Calculated properties

DFT-r2SCAN run on gadolinium indium oxide (Gd3InO6) [R-3] finished: maximum on-site magnetic moment = 6.84 μB, saturation magnetic polarisation Js = 0.00 T, lowest energy among non-FM spin configurations, referenced to FM = -3 meV per magnetic atom
r²SCAN+rVV10 run on GeSi7 [P-43m] finished: mass density = 2.75 g/cm^3, ΔE vs. competing phases = 4 meV/atom, crystal binding energy relative to isolated atoms = 4.72 eV/atom
DFT-HSE06 run on Se2I2 [Aea2] finished: theoretical Eg^dir = 2.12 eV
G0W0 with spin-orbit coupling run on sodium lanthanum oxide (Na3LaO3) [P-31m] finished: theoretical band-gap energy = 5.1 eV
r²SCAN+rVV10 run on sodium platinum sulfide (Na2PtS2) [Cmc21], (001) slab finished: E_surf = 0.4 J/m^2
DFT-HSE06 run on sodium oxide (Na2O2) [Immm] finished: theoretical Eg^dir = 4.20 eV
DFT-r2SCAN run on cobalt tin boride (Co21Sn2B6) [Fm-3m], (100) slab finished: E_surf = 2.1 J/m^2
DFT-r2SCAN run on B2 FeCo [Pm-3m], (100) slab finished: E_surf = 3.0 J/m^2
DFT-r2SCAN run on SrBiMnFeO6 [R3] finished: bulk modulus = 158 GPa
DFT-r2SCAN run on spinel CdCr2Se4 [Fd-3m] finished: enthalpy of formation = -0.8 eV/atom
DFT-r2SCAN run on magnesium ruthenium oxide (Mg3RuO6) [R-3] finished: bulk modulus = 143 GPa
HSE06, on r²SCAN+rVV10's cells run on cesium dysprosium oxide (CsDyO2) [P63/mmc] (remark: 4f levels left out) finished: dE_g/dP (HSE06) = 12.2 meV per GPa, volume deformation potential aV of the HSE06 gap = -1.11 eV
G0W0 from r²SCAN, before the exciton run on calcium vanadium oxide (Ca2V2O7) [P-1] finished: theoretical fundamental gap from G0W0 without electron–hole interaction = 5.33 eV
DFT-r2SCAN run on calcium chromium selenide (CaCr2Se4) [P2/m], (10-1) slab (remark: may be polar) finished: E_surf = 0.6 J/m^2
DFT-r2SCAN run on intermetallic Co4Ni3 [I4/mmm] finished: maximum on-site magnetic moment = 1.98 μB, saturation magnetic polarisation Js = 1.49 T, magnitude of the spin polarization at the Fermi level = 67.4 %, lowest energy among non-FM spin configurations, referenced to FM = 19 meV per magnetic atom
DFT-r2SCAN run on CuGaGeS4 [I-4] finished: bulk modulus = 52 GPa
DFT-r2SCAN run on FeCo6 [C2/m], (311) surface finished: E_vac − EF = 4.8 eV
DFT-r2SCAN run on potassium sodium iron oxide (K3NaFe2O8) [P-3m1], (11-20) slab finished: ionization energy = 5.8 eV
DFT-r2SCAN run on B2 TiCo [Pm-3m] finished: mass density = 6.65 g/cm^3, ΔE vs. competing phases = -78 meV/atom, crystal binding energy relative to isolated atoms = 5.11 eV/atom, DOS at the Fermi level = 0.58 per eV per atom
derived from r²SCAN and from diffusion Monte Carlo on cohesion (with LDA's fixed nodes) run on Mg3Si9B36C [R3m] finished: cohesive energy per unit volume from diffusion Monte Carlo = 0.574 eV/Å³
DFT-r2SCAN run on Zn3In2O6 [P1] finished: mass density = 6.26 g/cm^3, ΔE vs. competing phases = 42 meV/atom, crystal binding energy relative to isolated atoms = 4.08 eV/atom
DFT-HSE06 run on ReO3-type ScF3 finished: theoretical band-gap energy = 8.8 eV
DFT-HSE06 run on lanthanum uranium oxide (La6UO12) [R-3] finished: theoretical Eg^dir = 3.98 eV, mass density = 6.68 g/cm^3, ΔE vs. competing phases = -68 meV/atom
DFT-r2SCAN run on intermetallic NdPtIn [P-62m] finished: bulk modulus = 102 GPa